Calculated properties

r2SCAN meta-GGA run on Mg-Pd-Au compound MgPdAu4 (space group #12), (100) surface plane finished: vacuum work function = 4.8 eV
r2SCAN meta-GGA run on La-Hg compound La5Hg2 (space group #15), (221) surface plane finished: vacuum work function = 3.1 eV